DFT results

Calculations on BaIrSi$_{2}$ in R-3m, rhombohedral with r2SCAN yield a DOS at the Fermi level of 0.65 per eV per atom.

Calculations on K2PtCl6 in I4/m with r²SCAN+rVV10 yield an energy above the convex hull of 0.0 meV per atom, a cohesive energy of 3.28 eV/atom, a mass density of 3.58 g/cm3 and a ΔE$_{f}$ with SOC of -1.526 eV/atom. In experiments on K2PtCl6 (Fm-3m), the formation enthalpy is -299.5 kcal/mol, or -1.443 eV/atom (298 K). In experiments on K2PtCl6 (cubic, Fm-3m), the density is 3.499 g/cm³ (297 K).